We ran r2SCAN+D3(BJ)-ATM on TaIrO4 (P21/c) (at 10 gigapascals) and found that its electron effective mass m* is 0.84 m_e.

We ran PBEsol on HfZrSiO6 (P3m1) (at the lattice parameters of HfZrTiO6) and found that its electron effective mass m* is 1.41 m_e.